DFT results

| crystal | case | theory | minimum H(molecule)–Ru(surface) distance [angstrom] | height of the precursor's Hf relative to the undisturbed layer's topmost non-H atom [angstrom] | net Bader charge on the adsorbed molecule [e] |
|---|---|---|---|---|---|
| clean (0001) surface of ruthenium | tetrakis(dimethylamido)hafnium adsorbed on a full inhibitor layer of bis(dimethylamino)dimethylsilane (bound by SiMe2(NMe2)2 → SiC6H17N2* + ½ H2; 1.9 per nm²), less one molecule per cell,, in-plane cell area 1.57 nm² | r2SCAN+rVV10 | 2.39 | 0.5 | -0.06 |